Calculated properties

baddeleyite-type hafnium dioxide, Nb-for-Hf substitution next to a F interstitial defect (Nb_Hf–Fᵢ), spin-1/2 center with charge -1 and roughly C1 symmetry by PBEsol on HSE06 geometries -> spin population summed over all F atoms 0.01 electrons, spin population summed over all Hf atoms 0.05 electrons, spin population summed over all Nb atoms 0.73 electrons, spin population summed over all O atoms 0.20 electrons